GGA-PBEsol gives rutile-type TiO2 with 2 substitutional Y on the Ti sublattice and 1 vacancy on the O sublattice per 8-formula-unit cell (coherent (110) epitaxy on IrO2, most stable of the configurations tested, Cm, axes in the ideal rutile setting with a ≤ b) (remark: not checked against measurements; the rutile cell is partly reconstructed; functionals disagree on how polar it is; for one orientation of the dopants; undoped rutile TiO2 comes out much too soft; includes local shifts around the defects) a mean polar off-centring of titanium along the a axis of 0.096 Å, an average b-axis polar displacement of titanium atoms of 0.031 Å and an average Ti polar off-centering along c of 0.000 Å.

GGA-PBEsol gives perovskite SrTiO3 with 1 Bi_Sr and 1 Li_Sr substitutions in 8 formula units (lowest-energy configuration found, zero stress, space group P4mm, pseudocubic axes with a ≤ b ≤ c) (remark: not checked against measurements; omits the quantum motion that keeps real SrTiO3 non-polar; includes local shifts around the defects) a mean polar off-centring of titanium along the a axis of 0.000 Å, an average b-axis polar displacement of titanium atoms of 0.000 Å and an average Ti polar off-centering along c of 0.200 Å.

GGA-PBEsol predicts that SrTiO3 (perovskite, 4 f.u. cell, 1 Ba in place of Sr) (P4mm film in (001) orientation, strained -1% along both in-plane directions, a ≤ b in the pseudocubic basis) (remark: not checked against measurements; for one orientation of the dopants; its symmetry isn't settled; omits the quantum motion that keeps real SrTiO3 non-polar; includes local shifts around the defects) has a mean polar off-centring of titanium along the a axis of 0.000 Å, an average b-axis polar displacement of titanium atoms of 0.000 Å and an average Ti polar off-centering along c of 0.122 Å.

r²SCAN+rVV10 predicts that anatase-type TiO2 with Ti-site co-doping by 1 Sc and 1 V per 16 formula units (stress-free P1 structure, lowest-energy arrangement identified, parent anatase axes, a ≤ b) (remark: not checked against measurements; includes local shifts around the defects) has a mean polar off-centring of titanium along the a axis of 0.007 Å, an average b-axis polar displacement of titanium atoms of 0.003 Å and an average Ti polar off-centering along c of 0.001 Å.

GGA-PBEsol predicts that a (111) SrTiO3/LaAlO3 perovskite SL (3/1 periodicity in cation planes, stress-free cell, space group P1, pseudocubic frame with a ≤ b ≤ c) (remark: not checked against measurements; omits the quantum motion that keeps real SrTiO3 non-polar) has a mean polar off-centring of titanium along the a axis of 0.027 Å, an average b-axis polar displacement of titanium atoms of 0.024 Å and an average Ti polar off-centering along c of 0.023 Å.

r²SCAN+rVV10 gives BaTiO3 perovskite ((110) film clamped to the lattice of SrRuO3, space group Amm2, pseudocubic axes a ≤ b) (remark: not checked against measurements) a mean polar off-centring of titanium along the a axis of 0.113 Å, an average b-axis polar displacement of titanium atoms of 0.113 Å and an average Ti polar off-centering along c of 0.000 Å.

GGA-PBEsol predicts that SrTiO3 (perovskite, 4 f.u. cell, 1 Zr in place of Ti) (biaxially strained (001) film, ε = -1%, space group P1, pseudo-cubic frame with a ≤ b) (remark: not checked against measurements; for one orientation of the dopants; its symmetry isn't settled; omits the quantum motion that keeps real SrTiO3 non-polar; includes local shifts around the defects) has a mean polar off-centring of titanium along the a axis of 0.028 Å, an average b-axis polar displacement of titanium atoms of 0.026 Å and an average Ti polar off-centering along c of 0.096 Å.

GGA-PBEsol gives Al/Sb co-substituted rutile TiO2 (1 Al and 1 Sb per 16 f.u., each replacing one Ti) (lowest arrangement found, stress-free, space group Fmm2, the ideal rutile cell's axes a ≤ b) (remark: not checked against measurements; undoped rutile TiO2 comes out much too soft; includes local shifts around the defects) a mean polar off-centring of titanium along the a axis of 0.000 Å, an average b-axis polar displacement of titanium atoms of 0.000 Å and an average Ti polar off-centering along c of 0.008 Å.

GGA-PBEsol gives rutile-type TiO2 with 2 substitutional Gd on the Ti sublattice and 1 vacancy on the O sublattice per 12-formula-unit cell (minimum-energy configuration among those examined, no residual stress, sp. gr. P1, rutile parent-cell axes (a ≤ b)) (remark: not checked against measurements; the rutile cell is partly reconstructed; the rutile cell can't hold a distortion that may lower it; undoped rutile TiO2 comes out much too soft; includes local shifts around the defects) a mean polar off-centring of titanium along the a axis of 0.036 Å, an average b-axis polar displacement of titanium atoms of 0.057 Å and an average Ti polar off-centering along c of 0.015 Å.

r²SCAN+rVV10 gives rutile-type TiO2 with 1 Pb on the Ti sublattice and 2 F on the O sublattice per 8-formula-unit cell (Imm2 symmetry, lowest in energy of the configurations tested, relaxed at zero stress, axes as in ideal rutile (a ≤ b)) (remark: not checked against measurements; undoped rutile TiO2 comes out much too soft; includes local shifts around the defects) a mean polar off-centring of titanium along the a axis of 0.011 Å, an average b-axis polar displacement of titanium atoms of 0.011 Å, an average Ti polar off-centering along c of 0.000 Å and an ionic polarization calculated from formal charges of 5.2 μC/cm².

LDA predicts that perovskite BaTiO3 ((001) film clamped to the lattice of SrVO3, space group P4mm, pseudocubic axes a ≤ b) (remark: not checked against measurements) has a mean polar off-centring of titanium along the a axis of 0.000 Å, an average b-axis polar displacement of titanium atoms of 0.000 Å and an average Ti polar off-centering along c of 0.283 Å.

r²SCAN+rVV10 predicts that SrTiO3 (perovskite, 4 f.u. cell, 3 Ba in place of Sr) (configuration: lowest-energy found, stress: none, space group: Pm, axes: pseudocubic (a ≤ b ≤ c)) (remark: not checked against measurements; a lower form of the perovskite cell exists; omits the quantum motion that keeps real SrTiO3 non-polar; includes local shifts around the defects) has a mean polar off-centring of titanium along the a axis of 0.085 Å, an average b-axis polar displacement of titanium atoms of 0.096 Å and an average Ti polar off-centering along c of 0.096 Å.